We ran r²SCAN with HSE06 band edges on the point defect Bi_P in cubic GaP (remark: a further charge may be stable) and found that its single stable charge state of the dopant is 0.00 e.